Computed values

## ZrMnIr in Imma, (103) surface
r²SCAN results
E_vac − EF: 4.06 eV

## TlPrTe2 in R-3m
r²SCAN results
density: 6.68 g/cc
decomposition energy ΔEd (compound minus competing phases): -46 meV atom⁻¹
experimental value: density = 6.76 g/cm³ (α-NaFeO2 type, X-ray density)

## Sr2Pb2CuFeO6 in Pnc2
Boltzmann equation in r2SCAN+U results
remark: without scattering by spins
ratio of maximum to minimum directional lattice thermal conductivity at 300 K from the Boltzmann transport equation with r2SCAN+U: 1.53
minimum over directions of the lattice thermal conductivity κl at 300 K from Boltzmann transport using r2SCAN with a Hubbard U correction: 1.36 W/(m·K)
average lattice thermal conductivity at 300 K (r2SCAN+U): 1.77 W/(m·K)

## Mg2HgO3 in P-3m1
r²SCAN results
atomic volume: 10.9 Å^3/atom

## Ba4Ga2O7 in P21/c
HSE06 results
calculated Eg: 5.04 eV

## BaTe3O7 in P21/c
r²SCAN results
total magnetic moment per atom: 0.00 μB/atom

## Mg2Al3CrS8 in R-3m
r²SCAN results
highest magnetic moment on any atom: 2.77 μ_B
magnetization: 0.00 T
lowest energy among non-FM spin configurations, referenced to FM: -5 meV per magnetic atom

## SrPbGeO4 in P212121
r2SCAN with independent particles and HSE06's gap, at 589 nm results
refractive-index anisotropy Δn at 589 nm (when below the direct energy gap): 0.019
index of refraction at λ = 589 nm (if hν is below the direct bandgap): 2.01

## LaOsGe3 in I4mm
r²SCAN results
atomic volume: 20.2 Å^3/atom

## RbKP3 in Fmmm
r²SCAN results
atomic volume: 30.6 Å^3/atom

## In4GeSe4 in Pa-3, (201) surface
r²SCAN results
specific surface energy: 0.55 J/m²

## Rb2Li2SiO4 in P-1
r²SCAN results
atomic volume: 14.2 Å^3/atom